crystal; case; method; remark; result
amorphous In-Ga-Zn oxide (In:Ga:Zn = 4:1:1); O atom (of those within 4 Å) whose 1s level changes most at an O vacancy holding two H (charge 0); r2SCAN; "such values missed their lab check; a learned potential made the glass; some sites include a lasting rearrangement of the glass"; "mean absolute ¹⁷O NQCC (C_Q) of 7 oxygen sites 3.82 MHz; 7-site minimum of the magnitude of C_Q = eQV_zz/h for O-17 2.57 MHz; ¹⁷O C_Q magnitude (max of 7 sites) 5.83 MHz; 1σ width of the distribution of oxygen-17 quadrupolar coupling (C_Q) magnitudes over 7 sites 1.15 MHz"
hydroxylated monoclinic HfO2(-111), with 2.3 terminal OH and 2.3 bridging OH per nm²; "Cl atom (bonded to P, and to Hf of the surface; one of 2 alike) of intact adsorbed PCl3, coverage 0.76 per nm²"; PBEsol ΔSCF on r2SCAN+rVV10 geometries; "not checked against measurements; at best metastable, as a reacted form is lower"; ΔBE(Cl 2p3/2) vs. Cl bonded to P in PCl3(g) -0.95 eV